Calculated properties

crystal; system; functional; remark; ΔE_seg for the most stable segregation site, bulk Rh substitutional reference (negative = attractive) [eV]
Pt at the Σ5 (310)[001] symmetric tilt grain boundary in fcc Rh; one solute atom per 0.91 nm²; RPBE; the same calculation in r2SCAN missed its lab check; -0.17
Mo at the coincidence boundary between Rh (111) and TiN (001); one impurity atom per 1.00 nm², near-coincidence match of 16:11 surface cells, in-plane rotation 4.3°, misfit accommodated by straining TiN 2.4% and -0.8%; PBEsol; "not checked against measurements; an idealized interface, with no sites tried inside the TiN"; -0.15